Q: What does r2SCAN meta-GGA give for a hydrogen–vacancy defect pair (Hᵢ–V_O) in copper(I) oxide (#224) (charge state -1, C_2v symmetry)?
A: The average H–Cu bond length (2 bonds of the defect H, 72-site supercell, single k-point) is 1.691 Å and the net spin magnetic moment is 0 μB.